DFT results

Crystal; Symmetry; System; Functional; Result
tetragonal Cu2IBr; P-4m2; -; PBE0; calculated band gap 3.10 eV
monoclinic Sr2AlGaSi2H2; Pm; -; PET-OMat-S (machine-learned potential); mixing energy relative to SrAlSiH and SrGaSiH in the P3m1 structure 1.527 meV/atom
Ga4Al4N2As5P; Cm; -; PBE; "mean bond length at the P site for 4-fold coordination 2.459 Å; mean bond length at the As site for 4-fold coordination 2.455 Å"
α-AlF3; R-3c; neutral H interstitial, 32-atom cell; r2SCAN; "net spin magnetization integrated over the cell 1 Bohr magnetons; maximum spin magnetic moment on a single atom 0.398 Bohr magnetons"
orthorhombic yttrium aluminum indium nitride (YAlIn2N4); Cmmm; -; PET-OMat-S (machine-learned potential); "aggregate shear-wave velocity V_S 3.515 km s⁻¹; elastic Debye temperature θ_D 506.2 K"
orthorhombic Pb2SnSe2Te; Imm2; (010)-oriented surface, 9.3 Å film; HSE06@PBE; calculated smallest direct gap 0.846 eV
orthorhombic BGaAlP3; Imm2; -; PBEsol; "cell length a 3.583 Å; b-axis lattice constant 3.601 Å; c-axis length 15.90 Å; density 3.245 g/cc; mean nearest-neighbour distance 2.193 Å; shortest interatomic distance 2.080 Å"
orthorhombic intermetallic V3Ga; Cmmm; (010)-oriented surface, 6.2 Å film; RPBE+SOC; WF 4.40 eV